Computed values

1. Cu (space group Fm-3m), P–P solute pair (both atoms on Cu lattice sites), 108-site supercell, 3.11 Å apart, on lattice sites 2.53 Å apart, sharing 4 host neighbours: RPBE on rescaled r2SCAN geometries (remark: the same calculation in r2SCAN missed its lab check on indium's pairs in Cu and Ag) binding energy E_b (positive values indicate an attractive interaction) 0.000 eV